DFT results

| Compound | Symmetry | Case | Functional | Remark | Voronoi atomic spin population ρ [electrons] |
|---|---|---|---|---|---|
| monoclinic HfO2 | P21/c | Ti on Hf's site next to Zr on Hf's site, charge -1, spin 1/2, about C1 symmetry, nucleus: Hf with 7 O at 2.07 to 2.26 Å, 3.41 Å from the atom with the most spin | DD-PBE0 on HSE06 geometries | - | 0.002 |
| 4H-SiC | - | Si-C pair (Si_C–C_i), 4H polytype, charge +1, spin 1/2, on the quasi-cubic site of C, about Cs symmetry, nucleus: Si with 4 C at 1.80 to 1.89 Å, 1.8 Å from the atom with the most spin | r²SCAN on HSE06 geometries | this charge is never the stable one | -0.001 |